First-principles data

isolated neutral P–Ru atom pair, state: lowest found, energy reference: free atoms
functional: scalar-relativistic Hartree-Fock
remark: not checked against measurements
potential energy of interaction with the atoms 1.8 Å apart: 2.143 eV
potential energy of interaction with the atoms 2 Å apart: 0.443 eV

isolated neutral Ca–Sb atom pair, state: lowest found, energy reference: free atoms
functional: scalar-relativistic PBE0
remark: not checked against measurements
potential energy of interaction with the atoms 0.6 Å apart: 1026.0 eV
potential energy of interaction with the atoms 0.7 Å apart: 604.6 eV
potential energy of interaction with the atoms 0.8 Å apart: 378.6 eV
potential energy of interaction with the atoms 0.9 Å apart: 249.5 eV
potential energy of interaction with the atoms 1 Å apart: 170.1 eV
potential energy of interaction with the atoms 1.1 Å apart: 117.0 eV

an isolated pair of neutral P and Cd atoms, lowest electronic state found, relative to the separate atoms
functional: scalar-relativistic LDA
remark: not checked against measurements
potential energy of interaction with the atoms 0.6 Å apart: 766.5 eV
potential energy of interaction with the atoms 0.7 Å apart: 470.0 eV
potential energy of interaction with the atoms 0.8 Å apart: 285.9 eV
potential energy of interaction with the atoms 0.9 Å apart: 173.4 eV
potential energy of interaction with the atoms 1 Å apart: 107.3 eV
potential energy of interaction with the atoms 1.1 Å apart: 67.94 eV

an isolated pair of neutral Na and Re atoms, lowest electronic state found, relative to the separate atoms
functional: scalar-relativistic LDA
remark: not checked against measurements; lacks spin-orbit coupling, which matters here
potential energy of interaction with the atoms 0.9 Å apart: 145.1 eV
potential energy of interaction with the atoms 1 Å apart: 93.53 eV
potential energy of interaction with the atoms 1.1 Å apart: 60.53 eV
potential energy of interaction with the atoms 1.2 Å apart: 39.60 eV
potential energy of interaction with the atoms 1.3 Å apart: 26.21 eV
potential energy of interaction with the atoms 1.4 Å apart: 17.09 eV

isolated neutral Y–Sn atom pair, state: lowest found, energy reference: free atoms
functional: scalar-relativistic Hartree-Fock
remark: not checked against measurements
potential energy of interaction with the atoms 1.3 Å apart: 76.19 eV
potential energy of interaction with the atoms 1.4 Å apart: 53.19 eV
potential energy of interaction with the atoms 1.5 Å apart: 36.93 eV
potential energy of interaction with the atoms 1.6 Å apart: 25.66 eV
potential energy of interaction with the atoms 1.8 Å apart: 12.38 eV
potential energy of interaction with the atoms 2 Å apart: 5.895 eV

isolated neutral Ga–Sn atom pair, state: lowest found, energy reference: free atoms
functional: scalar-relativistic Hartree-Fock
remark: not checked against measurements
potential energy of interaction with the atoms 2.2 Å apart: 0.002 eV
potential energy of interaction with the atoms 2.4 Å apart: -0.899 eV

isolated neutral Br–Sr atom pair, state: lowest found, energy reference: free atoms
functional: scalar-relativistic r²SCAN
remark: not checked against measurements
potential energy of interaction with the atoms 0.7 Å apart: 661.6 eV
potential energy of interaction with the atoms 0.8 Å apart: 410.9 eV
potential energy of interaction with the atoms 0.9 Å apart: 269.1 eV
potential energy of interaction with the atoms 1 Å apart: 180.7 eV
potential energy of interaction with the atoms 1.1 Å apart: 122.5 eV
potential energy of interaction with the atoms 1.2 Å apart: 83.99 eV

an isolated pair of neutral Ti and Rh atoms, lowest electronic state found, relative to the separate atoms
functional: scalar-relativistic LDA
remark: not checked against measurements
potential energy of interaction with the atoms 0.6 Å apart: 943.5 eV
potential energy of interaction with the atoms 0.7 Å apart: 524.4 eV
potential energy of interaction with the atoms 0.8 Å apart: 293.4 eV
potential energy of interaction with the atoms 0.9 Å apart: 168.3 eV
potential energy of interaction with the atoms 1 Å apart: 97.68 eV
potential energy of interaction with the atoms 1.1 Å apart: 55.79 eV